DFT results

At the DFT (LDA) level, RbHSO3 [P-1] (remark: doubtful) shows a harmonic mean of the directional hole effective masses of 5.334 m₀.

At the HISS level, Co2FeGa [Fm-3m] shows a mean density of states in a window of roughly ±0.4 eV centred on E_F of 0.460 states/eV per atom, a near-E_F spin polarization of -52.13 % and a highest spin magnetic moment among all atomic sites of 3.234 μB.

According to mBJ, CZn2 [Fm-3m] has a median optical transition energy E_med of 4.684 eV.

At the PBEsol+D3 level, Cd4HgMgSe4Te2 [Pmn2_1] (superlattice, 2/2 stacking) shows a ΔE_f of -0.45 eV/atom.